Calculated properties

Within r2SCAN with spin–orbit coupling, holes in the valence band of WYC<sub>2</sub> [No. 62] (remark: The undoped crystal's own electrons and holes change the coefficient by 10 μV/K or more up to 10²¹ per cm³ at 300 K, up to 10²¹ at 600 K and up to 10²¹ at 900 K, and the second set's often at heavier doping and lower temperature too. Those values, of which some even have their sign reversed, hang on the overlap, and on giving electrons and holes the same relaxation time. r2SCAN can close a real gap. HSE06 gives these bands no gap) is found to have a thermoelectric power at 300 K and a carrier density of 1e+18 cm⁻³ of -1 μV/K, a thermoelectric power at 300 K and a carrier density of 1e+19 cm⁻³ of -1 μV/K, a thermoelectric power at 300 K and a carrier density of 1e+20 cm⁻³ of -1 μV/K and a thermoelectric power at 300 K and a carrier density of 1e+21 cm⁻³ of -1 μV/K.